Simulation summary

HSE06 hybrid DFT gives an O vacancy near the interface of nitrided SiO2 on 4H-SiC(11-20) (0.6 Å deep in the a-SiO2 layer measured from interface 1, bonded to 2 Si) (remark: one site in one model; shallow levels aren't counted) a trap charge state in equilibrium with E_F at E_v of 4H-SiC of 2 e and a stable charge state at the CBM of 4H-SiC of 0.00 e.